Simulation summary

crystal, space group, case, functional, remark, result
AuAl2, Fm-3m, "free-standing 1.7 nm thick (110) film, 8 atomic layers, 300 K, current along [1-10]", RPBE on rescaled r2SCAN geometries, not checked against measurements, ballistic conductance per width (Fermi level shifted by -0.2 eV) 14.6 G₀/nm; ballistic conductance per width (Fermi level shifted by -0.1 eV) 14.8 G₀/nm; ballistic conductance per width (Fermi level shifted by +0.1 eV) 14.7 G₀/nm; ballistic conductance per width (Fermi level shifted by +0.2 eV) 14.0 G₀/nm
periodic (001) heterostructure of alternating SrTiO₃ and SrHfO₃ perovskite layers, -, "2 and 2 cation planes in turn, stress-free, space group Pmc21, pseudocubic axes a ≤ b", LDA, "the same calculation in r2SCAN+rVV10 missed its lab check; the cell is polar, so this may be a frozen ferroelectric's response; omits the quantum motion that keeps real SrTiO3 non-polar", soft-mode frequency along a 172 cm-1; soft-mode frequency along b 172 cm-1; soft-mode frequency along c 112 cm-1; soft-mode share of the ionic permittivity along a 0.10; soft-mode share of the ionic permittivity along b 0.10; soft-mode share of the ionic permittivity along c 0.15
amorphous In-Zn oxide (In:Zn = 2:1), -, "In atom (bonded to 5 O; 3.04 Å from the defect) at interstitial H (charge -1; as a hydroxyl; nearest metals Zn at 2.3 Å, Zn at 2.4 Å, Zn at 2.7 Å, In at 2.7 Å and In at 3.0 Å)", r²SCAN, "not checked against measurements; a learned potential made the glass; it may ionize in a larger cell; metals trap two of the electrons, and in HSE06 such forms are almost never as stable as charge +1; without the cell's charged background, about 0.2 eV higher per unit of positive charge; with the core hole its sign may differ", initial-state In 1s binding-energy shift (relative to its element's mean in the defect-free film) 0.42 eV; initial-state In 1s binding-energy shift (relative to the same atom without the defect) 0.30 eV
amorphous Ga-Zn oxide (Ga:Zn = 1:2), -, "O atom (bonded to 1 Ga and 2 Zn; to 1 Ga and 3 Zn without the defect; 3.01 Å from the defect) at an O vacancy (charge +2; the missing O was bonded to 1 Ga and 3 Zn; nearest metals Zn at 2.5 Å, Zn at 2.7 Å, Zn at 2.8 Å, Zn at 2.9 Å and Ga at 3.0 Å)", HSE06 on r2SCAN geometries, such values missed their lab check; a learned potential made the glass; includes a lasting rearrangement of the glass, quadrupole coupling C_Q of ¹⁷O 4.59 MHz
NbOI₂ monolayer (NbOI₂ structure type), -, "at +4% biaxial strain, relaxed from a polar start", r²SCAN, not checked against measurements, lattice constant along the metal-oxygen chain axis 4.072 Å; lattice constant along the halogen-bridged axis 7.852 Å; thickness between its outer atomic planes 4.49 Å; metal dimerization (long minus short metal-metal distance across the halogen bridges) 1.306 Å; in-plane 2D polarization 210 pC/m; effective charge of a metal atom over its polar displacement 8.0 e
baddeleyite (zirconium(IV) oxide), -, "Ti_Zr–Ca_Zr center, charge -1, spin 1/2, about C1 symmetry, nucleus: Ca with 7 O at 2.20 to 2.56 Å, part of the defect, 4.54 Å from the atom with the most spin", DD-PBE0 on HSE06 geometries, this charge is never the stable one; the isotropic part lacks core polarization, isotropic ⁴³Ca hyperfine coupling a -3.30 MHz; axial ⁴³Ca hyperfine coupling b (A∥ = a + 2b) -0.77 MHz
HfZrO4, Pc, "Al on Zr's site next to interstitial H, net spin 1 μB at charge +1 and 0 μB at charge 0", r²SCAN, the same atoms are lower as another defect; one charge would lose its carrier to a band; from an extrapolated curve; such values missed their lab check, "relaxation energy (charge +1, from the geometry of charge 0) 1.04 eV; Huang Rhys factor (charge +1, from the geometry of charge 0) 38"
(010) β-Ga₂O₃ hydroxylated to 5.8 bridging and 5.8 terminal OH/nm², -, "Si atom (in Cl5Si2; bonded to 3 Cl and Si) of the adsorbed product of the step O-H* + Si2Cl6 → O-Si(SiCl3)Cl2* + HCl (SiCl3 = trichlorosilyl), coverage 0.73 per nm²", r2SCAN ΔSCF on r2SCAN+rVV10 geometries, "its lab check passed, but had no case like this; the product may have lower forms", "core-level Si 2p3/2 binding energy (from the vacuum level of the adsorbate-free surface, calibrated to one measured line) 107.63 eV"
α-cristobalite SiO2(101) with 4.9 single silanols per nm², -, "reaction O-InMe(dmp)* + H2O → O-In(OH)(dmp)* + CH4 (co-reactant's ligand exchange; following O-H* + InMe2(dmp) → O-InMe(dmp)* + CH4; the grafted In is bonded to one O of the surface; dmp = 3-dimethylaminopropyl), 1.63 nm² cell", transition-state theory on r2SCAN+rVV10, this method missed its lab check on barriers, "log10 of the rate of crossing the barrier in s⁻¹ (from the gas at 1 Torr, per free site, 100 °C) -4.9; log10 of the rate of crossing the barrier in s⁻¹ (from the gas at 1 Torr, per free site, 200 °C) -3.6; log10 of the rate of crossing the barrier in s⁻¹ (from the gas at 1 Torr, per free site, 300 °C) -2.8; log10 of the rate of crossing the barrier in s⁻¹ (from the gas at 1 Torr, per free site, 400 °C) -2.2; log10 of the rate constant of crossing the barrier in s⁻¹ (from the adsorbed state, 100 °C) -2.9; log10 of the rate constant of crossing the barrier in s⁻¹ (from the adsorbed state, 200 °C) 0.3"
clean Cu(111), -, "surface Cu atom (bonded to 9 Cu, and to C of the adsorbate; 0.2 Å above the adsorbate-free surface's top heavy atom; one of 2 alike) beside intact adsorbed RuCpEt(CO)2, coverage 1.14 per nm²", r2SCAN+rVV10, -, shortest bond length Cu-Cu 2.53 Å; longest bond length Cu-Cu 2.60 Å; bond length Cu-C (to the adsorbate) 2.00 Å
Nb (columbium), -, "V_Nb–Ta_Nb center, in the lowest form on its migration path", r²SCAN, the same calculation in PBEsol missed its lab check, lowest principal value of the elastic dipole (positive if it expands the crystal) -9.1 eV; middle principal value of the elastic dipole (positive if it expands the crystal) -8.3 eV; highest principal value of the elastic dipole (positive if it expands the crystal) -7.9 eV
"hydroxylated monoclinic HfO2(-111), with 2.3 terminal OH and 2.3 bridging OH per nm²", -, "Si atom (bonded to 3 H, and to O of the surface) of intact adsorbed SiH3Cl, coverage 0.76 per nm²", r2SCAN ΔSCF on r2SCAN+rVV10 geometries, "not checked against measurements; partly dissociated, with a bond stretched by over 18%; at best metastable, as a reacted form is lower", core-level Si 2p3/2 binding-energy shift (relative to Si bonded to 3 H and Cl in gaseous SiH3Cl) -1.81 eV; initial-state part of the Si 2p3/2 shift (relative to Si bonded to 3 H and Cl in gaseous SiH3Cl) -0.25 eV; final-state (screening) part of the Si 2p3/2 shift (relative to Si bonded to 3 H and Cl in gaseous SiH3Cl) -1.56 eV
gaseous GaCp, -, name: (cyclopentadienyl)gallium, binary-encounter-Bethe (BEB) theory on Hartree-Fock orbitals with an ωB97M-V threshold, this method missed its lab check, peak total electron-impact ionization cross section 14.2 Å²
clean Mo(110), -, "band of the skeletal bend at CH bonded to two C and three Mo (mixed with the symmetric Mo-C stretch of CH bonded to two C and three Mo; the 4th highest in wavenumber of 5 such; one mode per cell) at the reacting site after the step Pt(MeCp)Me3 → Pt(MeCp)Me2* + Me*, 1.1 nm² cell", PBEsol, "such values missed their lab check in r2SCAN+rVV10; other bonds also changed, which the equation doesn't show; the product may have lower forms", harmonic wavenumber 369 cm-1
O₂(ads) → 2 O(ads) on acac-covered Rh(211) (1.7 ligands nm⁻²), -, "1.78 nm² cell, acac: acetylacetonate", RPBE//rev-vdW-DF2, the clean surface's value is doubtful; the clean surface's cell may differ in width, "energy of the transition state less that on the clean surface, both relative to the gas -0.05 eV"
anatase titanium(IV) oxide, -, "V_Ti, net spin 1 μB at charge -1 and 0 μB at charge -2, in a metastable form at charge -1", HSE06, one charge is never the lowest (negative U), mass-weighted displacement ΔQ between the charge states (-1/-2) 4.18 amu^½ Å; largest displacement of an atom between the charge states (-1/-2) 0.56 Å
a-InGaZnO (In:Ga:Zn = 2:1:3), -, "O atom (neighbours Zn at 1.94 Å (which has 5 O), Zn at 2.01 Å (4 O), In at 2.21 Å (6 O), In at 2.21 Å (5 O); 3.73 Å from the defect) at an O vacancy (charge 0; the missing O was bonded to 1 Ga and 3 Zn; nearest metals Ga at 1.6 Å, Zn at 1.7 Å, Zn at 1.9 Å, Zn at 2.4 Å and Zn at 3.4 Å), 1 eV broadening, energy scale calibrated to ZnO's measured peak", LAK with a full core hole on r2SCAN geometries, such values missed their lab check; a learned potential made the glass, onset of the O K-edge absorption (where the cross-section reaches 0.25 Mb) 531.64 eV; centroid of the O K-edge absorption (over 528 to 548 eV) 538.31 eV; peak energy of the O K-edge absorption (1st of 3 peaks) 533.5 eV; peak energy of the O K-edge absorption (2nd of 3 peaks) 537.9 eV; peak energy of the O K-edge absorption (3rd of 3 peaks) 544.7 eV
reaction I2* → 2 I* on Si-terminated MnP-type RhSi(011) (axes b < a < c) precovered with 8.8 Cl per nm², -, 1.58 nm² cell, harmonic transition-state theory on optB88-vdW//rev-vdW-DF2, the same calculation in rev-vdW-DF2 missed its lab check on clean surfaces' barriers; the saddle has no imaginary mode on a rigid slab, "log10 of the forward rate constant in s⁻¹ (200 °C) 5.8; log10 of the forward rate constant in s⁻¹ (300 °C) 6.9; log10 of the forward rate constant in s⁻¹ (400 °C) 7.7; log10 of the backward rate constant in s⁻¹ (300 °C, per site at unit coverages) -2.4"
gas-phase reaction In(CF3)Cl2 → InCl2 + CF3, -, -, a collision-limit estimate on ωB97M-V//PBE0-D3(BJ), not checked against measurements, log10 of an upper bound on the high-pressure rate constant in s⁻¹ (200 °C) -7.2; log10 of an upper bound on the high-pressure rate constant in s⁻¹ (300 °C) -2.7; log10 of an upper bound on the high-pressure rate constant in s⁻¹ (400 °C) 0.5
a-InZnO (In:Zn = 1:5), -, "O atom (neighbours Zn at 1.92 Å (which has 4 O), Zn at 1.94 Å (4 O), Zn at 2.04 Å (4 O), Zn at 2.11 Å (5 O)), defect-free, quenched sample 5, 1 eV broadening, energy scale calibrated to ZnO's measured peak", LAK with a full core hole on r2SCAN geometries, not checked against measurements; a learned potential made the glass, peak cross-section of the O K-edge absorption (1st of 2 peaks) 1.04 Mb; peak cross-section of the O K-edge absorption (2nd of 2 peaks) 0.43 Mb
a 6-atom Sn cluster on monolayer WS2, -, unreacted with the surface, HSE06+D3(BJ)//r2SCAN+rVV10, the same calculation in r2SCAN+rVV10 missed its lab check; the flat form isn't level, energy of the heaped or upright form less the flat-lying form -0.65 eV
AlP (aluminum monophosphide), No. 216, "in tension along [100], other stresses relaxed", r²SCAN, past the first instability in r2SCAN, stiffness of the softest long-wavelength acoustic wave (at 32.5% tensile strain) 1.1 GPa
MgZnO2, Pmc21, "Er on Mg's site, an ordered alloy, with the pure elements as reservoirs", rev-vdW-DF2 with HSE06 band edges, the guest's 4f shell is frozen; not checked against measurements, formation energy with Fermi level in mid gap -1.97 eV; most stable charge with Fermi level in mid gap 1 e
diamond (carbon), -, "W_C, charge -1, 1 unpaired electron, no free-carrier scattering, 1e20 defects/cm³, 300 K, relaxation-time approximation", PBEsol (partly with r2SCAN force constants) + T-matrix and Boltzmann transport, "the same calculation in r2SCAN missed its lab check on dopants that give free carriers; leaves out scattering by the defect's spin or reorientation; rough, as its electronic state depends on the k-points; rough, as its distortion may be an artifact of one k-point; the force constants are rough; sensitive to a small gap between the defect's levels", phonon frequency (below which 50% of the heat is carried) 14 THz; phonon mean free path (below which 50% of the heat is carried) 88 nm
a-InGaZnO (In:Ga:Zn = 5:1:3), -, "Zn atom (with a share of the trapped electrons; neighbours O at 1.98, 2.00 and 2.04 Å; nearest metal In at 2.58 Å; 2.99 Å from the defect) at interstitial H (charge -1; as a hydroxyl; nearest metals In at 2.5 Å, In at 2.6 Å, In at 2.6 Å, Ga at 2.7 Å and Zn at 3.0 Å)", r²SCAN, "not checked against measurements; a learned potential made the glass; it may ionize in a larger cell; metals trap two of the electrons, and in HSE06 such forms are almost never as stable as charge +1; without the cell's charged background, about 0.2 eV higher per unit of positive charge; with the core hole its sign may differ", initial-state Zn 1s binding-energy shift (relative to its element's mean in the defect-free film) 0.81 eV; initial-state Zn 1s binding-energy shift (relative to the same atom without the defect) 0.43 eV
amorphous In-Ga-Zn oxide (In:Ga:Zn = 2:3:1), -, "Zn atom (bonded to 4 O; 3.13 Å from the defect) at an O vacancy holding two H (charge 0; as two H on metals; the missing O was bonded to 1 In and 2 Ga; nearest metals Ga at 2.0 Å, In at 2.1 Å, Ga at 2.5 Å, In at 3.0 Å and Ga at 3.4 Å)", HSE06 on r2SCAN geometries, such values missed their lab check; a learned potential made the glass, quadrupole coupling C_Q of ⁶⁷Zn 27.0 MHz
glassy GeO₂, -, one Ar atom, r2SCAN on r2SCAN+rVV10 geometries, not checked against measurements; a learned potential made the glass, "solution energy at the lowest site (from the free gas, negative if bound, median over 5 cells) -0.06 eV"
Ir (iridium), No. 225, "atomic fluorine adsorbed on the (111) surface, unreconstructed, with the B step (close-packed, with a triangular microfacet), on the vicinal (332) surface with terraces 12.5 Å wide, one F per 8.1 Å of step, with F at the step, bonded to 1 Ir of the step's edge", RPBE on rescaled PBEsol geometries, not checked against measurements, energy relative to its best terrace site -0.54 eV
"shorted FeCAP made of (001)-oriented Pca21 Hf₀.₅Zr₀.₅O₂ and (111)-oriented, titanium-terminated TiN electrodes", -, "8 cation planes thick, ordered alloy, rock-salt TiN strained to fit the film, abrupt single-domain model, polarization counted from cubic fluorite, with Al in place of the metal of the electrode's first plane at its top interface", RPBE on r2SCAN+rVV10 geometries, "not checked against measurements; electrons in the film probably pin an interface's barrier; such voltages were far off in lab checks, mostly with the wrong sign", "built-in voltage (top electron barrier minus bottom, at zero displacement field) -0.14 V"
Hf₀.₅Zr₀.₅O₂/SiO₂ on a (001)-oriented silicon substrate, -, O atom (bonded to 3 Zr at 2.07 to 2.38 Å and 1 Hf at 2.15 Å; 2.4 Å from the defect's centre; 2.7 Å into the amorphous Hf0.5Zr0.5O2 from the SiO2/Hf0.5Zr0.5O2 interface nearest the channel's lower face) at an O vacancy (charge 0; 0.9 Å into the amorphous Hf0.5Zr0.5O2 from the SiO2/Hf0.5Zr0.5O2 interface nearest the channel's lower face) in a stack, HSE06 ΔSCF, atoms' shifts narrowly missed their lab check; one small model of the interface, core-level O 1s binding-energy shift (relative to the same atom without the defect) 0.17 eV
clean AlN(101̄0), -, "C atom (in C2H6N; bonded to 3 H and N; C-N 1.43 Å) of reacted ZrCp(NMe2)3 (split into C9H17N2Zr (on Al and N) and C2H6N (on Al)), coverage 0.59 per nm²", PBEsol ΔSCF on r2SCAN+rVV10 geometries, not checked against measurements; other products may be lower, core-level C 1s binding-energy shift (relative to C bonded to 3 H and N in gaseous ZrCp(NMe2)3) -0.27 eV
gas-phase formation of GeH(OH)₃ and H₂ from GeH₂(OH)₂ and H₂O by protonolysis, -, -, r2SCAN-D4//ωB97X-D3(BJ), -, reaction enthalpy at 298 K -45.6 kJ/mol